Computed values

Crystal & Space group & Case & Functional & Result \\
\hline
zinc-blende InP & F-43m & +1% biaxial strain in the (001) plane & Vashishta (force field) & strain energy per atom 1.471 meV/atom; direction-averaged in-plane stress σ_ip (positive for tension) 0.924 GPa \\
YSc2AlN4 & Cm & +1% biaxial strain in the (001) plane & SevenNet-l3i5 (machine-learned potential) & strain energy per atom 2.511 meV/atom; direction-averaged in-plane stress σ_ip (positive for tension) 3.366 GPa \\
boron nitride & - & 2D sheet, uniaxial ε = +1.2% along the shortest lattice translation & non-SCC DFTB+LJ (tight binding) & strain energy per atom 3.347 meV/atom; uniaxial stress (tension positive) 3.205 N/m \\
orthorhombic Ba₂SnTiO₆ & Amm2, no. 38 & uniaxial strain ε = +0.5% along [001] & PBEsol & strain energy per atom 0.196 meV/atom; σ_uniaxial (tensile > 0) 0.967 GPa \\
ScRuGe & P-62m & -3.6% biaxial strain in the (0001) plane & r2SCAN & strain energy per atom 35.90 meV/atom; direction-averaged in-plane stress σ_ip (positive for tension) -9.677 GPa \\
akimotoite (magnesium metasilicate) & - & (0001) biaxial strain, ε = -3% & PET-OMat-S (machine-learned potential) & strain energy per atom 28.18 meV/atom; direction-averaged in-plane stress σ_ip (positive for tension) -17.31 GPa \\
low quartz (silicon dioxide) & - & uniaxial strain ε = +3% along [11̄00] & r2SCAN & strain energy per atom 2.641 meV/atom; σ_uniaxial (tensile > 0) 2.261 GPa \\
SnSe & - & sheet, +1.2% biaxial strain in its plane & r2SCAN & strain energy per atom 1.710 meV/atom; average in-plane stress σ_2D (+ tensile, − compressive) 0.486 N/m \\
2H-SiC & P63mc & +1% biaxial strain in the (0001) plane & PET-OMAD-S (machine-learned potential) & strain energy per atom 3.839 meV/atom; direction-averaged in-plane stress σ_ip (positive for tension) 5.770 GPa \\
tetragonal MgLuIn₃Tl₃ & P4̄m2, no. 115 & (001) biaxial strain, ε = +0.5% & PET-OMat-S (machine-learned potential) & strain energy per atom 0.217 meV/atom; direction-averaged in-plane stress σ_ip (positive for tension) 0.248 GPa \\
SnSi4Ge5 & I-4m2 & +3% biaxial strain in the (001) plane & PET-OMAD-S (machine-learned potential) & strain energy per atom 12.58 meV/atom; direction-averaged in-plane stress σ_ip (positive for tension) 2.826 GPa \\
Cu2CdSnTe4 & I-42m & -1.2% biaxial strain in the (001) plane & PBEsol & strain energy per atom 1.558 meV/atom; direction-averaged in-plane stress σ_ip (positive for tension) -0.692 GPa \\